DFT results

## CaGe₂Br₆ (R-3m)
rVV10 results
volume: 30.7 Å³ per atom

## Au₂CuSn (R3m), -0.5% biaxial strain in the (10-10) plane
DFT (PBEsol) results
volume: 18.4 Å³ per atom

## Zr₃S₄Se₂ (C2/m)
rev-vdW-DF2 results
energy of formation: -1.63 eV per atom

## Ir₈PdPt (P4/m)
HSE06 hybrid DFT results
energy of formation: 0.08 eV per atom

## NaLiSe (P4₂/mmc)
TPSS results
mean electron mass: 0.26 electron masses

## InGaO₃ (Pcca)
r²SCAN+D3(BJ)-ATM results
lowest optical phonon at the zone centre (negative if imaginary): 74.44 cm⁻¹
mean electronic relative permittivity: 4.183
long-wavelength refractive index (mean over directions): 2.045

## V2NbMoC3 (R3m)
r2SCAN meta-GGA results
density: 7.165 g/cm³
mean distance to the nearest neighbour: 2.087 Å
lattice constant a: 2.990 Å
lattice constant c: 29.35 Å
mean distance from the V site to its first shell of neighbours: 2.068 Å

## Au3InSb2 (I4/mmm)
DFT (PBEsol) results
volume: 22.5 Å³ per atom